Formula & Space group & Case & Method & Result \\
\hline
Co-Ni-Al compound CoNiAl$_{2}$ & P4/mmm & under 1.5 GPa pressure & GGA-PBE & volume 11.7 Å3/atom \\
indium aluminum nitride In$_{4}$AlN$_{5}$ & R3m & - & PET-MAD-S 1.6 (machine-learned potential) & stiffness matrix element C44 50.13 GPa \\